Compound & Symmetry & System & Functional & Remark & ΔE relative to the R$\bar{3}$ configuration [meV atom⁻¹] \\
\hline
CdHfO3 & R32 & R3 order with 12% unlike pairs & DFT (r2SCAN) & - & 180.5 \\
AuCuBr6 & P3 & - & DFT (LDA) & doubtful: it includes the strain energy of another functional's geometry & 4.162 \\
CuMoF6 & P3 & - & CHGNet 0.3.0 (machine-learned potential) & - & 37.59 \\
Hf6NO & P3 & - & OFR2 & doubtful: it includes the strain energy of another functional's geometry & 1.558 \\
ZnSnCl$_{6}$ & #147 & - & vdW-DF-C09 & doubtful: it includes the strain energy of another functional's geometry & 21.80 \\